DFT results

## InMnO$_{3}$ [P6$_{3}$/mmc]
PW91 results
remark: not the ground state
theoretical band gap: 0.00 eV

## W$_{2}$SSe$_{3}$ [P$\bar{3}$m1]
optB88-vdW results
theoretical band gap: 0.70 eV

## VTeSe, sheet
PBE results
remark: doubtful: the gap is so narrow that the bands may be crossed or inverted
theoretical band gap: 0.08 eV

## Sc2CdHgIn2C4 [P-4m2], 1 + 1 superlattice
HSE06 results
theoretical band gap: 0.88 eV

## HfNbCN [P3m1]
AM05 results
theoretical band gap: 0.00 eV

## CoI2, sheet, two layers, turned 180°, I over I
HSE06 results
theoretical band gap: 0.00 eV

## InGaO$_{3}$ [R3c]
r2SCANh results
theoretical band gap: 3.25 eV
experiment: InGaO3 (β-Ga2O3 type, C2/m): band gap 3.3 eV (approximate)

## BiAlO3 [R3m]
HSE06 results
theoretical band gap: 3.84 eV

## PtS$_{2}$, sheet, two layers, turned 180°, S over a deeper S
PBE+D3(BJ) results
theoretical band gap: 1.04 eV

## Ti2PdPtGeSi [P-4m2], 2 + 2 superlattice
BLYP results
theoretical band gap: 0.83 eV

## BaSrTi2O6 [Pmm2], 2 + 2 superlattice
PBE results
theoretical band gap: 1.81 eV
experiment: Ba0.5Sr0.5TiO3 (alloy, Pm-3m): optical gap 3.2 eV (film, spin-coated at 8000 rpm on Si(100), annealed 850 C, reflectance Tauc plot)

## Ir
vdW-DF results
theoretical band gap: 0.00 eV
experiment: band gap 0 eV (fcc, a metal, no gap)